Calculated properties

Within RPBE//rev-vdW-DF2, MoOCl4(a) → MoCl4(a) + O(a) on the Mo(321) surface with a preadsorbed chlorine density of 7.2 atoms/nm² (periodic surface cell of 1.11 square nanometres) (remark: the layer rearranges into a higher form than its reference, and a lower one may exist; the clean surface's value is doubtful; further bonds break past the saddle) is found to have a ΔE_a,app (covered − clean), with gas-phase reference states of 5.36 eV. Substitutional Sc on the Al site at the (111) intrinsic stacking fault in AlN (F-43m, No. 216) (net charge 0 e) was studied in r2SCAN (VASP) (remark: not checked against measurements), where its E_seg at the site nearest the fault plane, negative for binding equals -0.055 eV, its segregation energy at the lowest-energy site near the fault (negative = bound) equals -0.093 eV and its change in the fault energy per 1% of sites (of the Al sites, estimated for a dilute random solution) equals -5.1 mJ/m². gaseous Rh(iPr-amd)(CO) (name: carbonyl(N,N'-diisopropylacetamidinato)rhodium) was studied in binary-encounter-Bethe (BEB) theory on G0W0 levels//ωB97X-D3(BJ) (remark: not checked against measurements), where its k_iz (Maxwellian, T_e = 2 eV) equals 2e-15 m³/s, its k_iz (Maxwellian, T_e = 3 eV) equals 1.1e-14 m³/s, its k_iz (Maxwellian, T_e = 5 eV) equals 6e-14 m³/s and its k_iz (Maxwellian, T_e = 10 eV) equals 2.8e-13 m³/s. Co_Ni at the Σ5(210)[001] STGB in NiAl (CsCl structure) (solute coverage 1.36 atoms/nm²) was studied in r2SCAN + Landauer transport (remark: this method missed its lab check on pure metals' clean boundaries; the solute hardly binds there; the solute's site lies off the boundary plane; what a magnetic solute adds depends strongly on the functional; the functionals differ on the solute's moment; may not be converged), where its spin-up specific resistance equals 1.59 fΩ m² and its specific resistance of the spin-down channel equals 2.04 fΩ m². A Ga atom (bonded to 4 O; 2.98 Å from the defect) at interstitial H (charge -1; as H on metal; nearest metals In at 1.9 Å, In at 2.1 Å, Ga at 2.8 Å, In at 3.0 Å and Ga at 3.0 Å) in amorphous In-Ga-Zn-O (In:Ga:Zn = 1:4:1) was studied in HSE06 on r2SCAN geometries (remark: such values missed their lab check; a learned potential made the glass; usually not the lowest form at this charge), where its ⁷¹Ga C_Q equals 14.6 MHz. C at an interstitial site near the interface between (1-100)-oriented 4H-SiC and its SiO2 overlayer (depth 0.6 Å in a-SiO2 from interface 2, q = +2: 1 C and 1 O neighbours, q = -2: 1 C and 2 Si neighbours) was studied in hybrid DFT (HSE06) (remark: one site in one model), where its total spin magnetisation in charge state +1 equals 1 Bohr magnetons, its d(C–O), shortest bond of the C atom, q = +1 equals 1.233 angstrom, its q_IAO(C), charge state +1 equals 0.36 e and its largest atomic Hirshfeld spin population, on C, charge state +1 equals 0.54 Bohr magnetons. Within HISS, molecular O2 at an interstitial site in a-In-Ga-O (In:Ga atomic ratio 1:5) (located by a void, where at net charge 0 it sits as triplet molecular O2, one end forming a 2.55 Å In–O bond and the other O free of metal bonds, electron chemical potential at the CBM, referred to gaseous O2) (remark: a learned potential made the glass; not checked against measurements, and a related check on crystals missed; without dispersion; one site in one model; includes a lasting rearrangement of the glass) is found to have an energy of formation for charge state 0 of 1.38 eV. Within rev-vdW-DF2, WO2Cl2_ad on the Si termination of tetragonal WSi2(112) already bearing H adatoms at an areal density of 7.2 nm⁻² (periodic surface cell of 1.24 square nanometres) (remark: the layer rearranges into a higher form than its reference, and a lower one may exist) is found to have a shortest tungsten-tungsten bond from adsorbate to surface of 2.54 angstrom, a shortest W–Si bond length between adsorbate and surface of 2.70 angstrom, a shortest O–Si bond length between adsorbate and surface of 1.67 angstrom, a longest intra-adsorbate W-Cl bond length of 2.35 angstrom and a longest intra-adsorbate W-O bond length of 1.96 angstrom. the elementary step Ru(acac)3* → Ru(CH3C(O)CHC(CH2)O)(acac)2* + H* on Ru(0001) with 5.7 CO nm⁻² preadsorbed (1.59 nm² cell, acac: acetylacetonate) was studied in harmonic transition-state theory on optB88-vdW//rev-vdW-DF2 (remark: the same calculation in rev-vdW-DF2 missed its lab check on clean surfaces' barriers; may be too fast, as any rise to the separated fragments isn't counted), where its decadic logarithm of the forward rate coefficient in s⁻¹ at 200 °C equals 10.5, its decadic logarithm of the forward rate coefficient in s⁻¹ at 300 °C equals 10.9 and its decadic logarithm of the forward rate coefficient in s⁻¹ at 400 °C equals 11.2. The etch step (*O)SiF2(CH3) + HF(g) + NH3(g) → *OH + NH3(g) + SiF3(CH3)(g) (HF breaking the last Si-O back bond, with NH3 as the proton's relay) on hydroxylated α-cristobalite SiO2(101) (4.9 OH/nm², single silanols) (lateral cell size: 1.63 nm²) was studied in rev-vdW-DF2//r2SCAN+rVV10 (remark: r2SCAN+rVV10 missed its lab check on barriers; a barrierless path may exist; a higher saddle may lie on the way; the saddle covers only a later part of the step; the saddle covers only part of the step), where its E_a,rev (from adsorbed products) equals 0.13 eV. Within HSE06 ΔSCF on r2SCAN+rVV10 geometries, a C atom (in C2H6Al; bonded to 3 H and Al; C-Al 1.98 Å) of the adsorbed product of the step AlMe3 → AlMe2* + Me* on clean InAs(110) surface (coverage 0.64 × 10¹⁴ cm⁻²) (remark: not checked against measurements; the product may have lower forms) is found to have a C 1s CLS (reference: C bonded to 3 H and Al in TMAl gas) of -1.17 eV. Within r2SCAN-D4/SMD//B3LYP-D4, H3PO4-mediated Al–N bond scission in the AlN model cluster AlCl2(H2O)-NHAl(OH)2(H2O) in water (3 additional explicit water molecules, 1 M etchant, pathway in which the metal first binds the incoming group) (remark: this method missed its lab check; the change with temperature is unreliable; the metal has fewer neighbors than in many solids, so may react far more easily than its film; the metal may hold too few waters; ωB97M-V's barriers on metals are below measured ones; forms with a further bridge, which can be much lower, were left out) is found to have a base-10 logarithm of the per-bond Eyring rate in s⁻¹ at 80 °C and an etchant concentration of 1 mol L⁻¹ of 5.3 and a base-10 logarithm of the per-bond Eyring rate in s⁻¹ at 160 °C and an etchant concentration of 1 mol L⁻¹ of 6.8.